DFT results

We ran r2SCAN+rVV10 on Mn<sub>3</sub>PtNi<sub>4</sub> (space group No. 65) and found that its density of states within about 0.4 eV of the Fermi energy is 0.687 states/eV per atom, its DOS spin polarization near E<sub>F</sub> is -22.82 % and its maximum site-projected spin moment is 3.795 μ_B.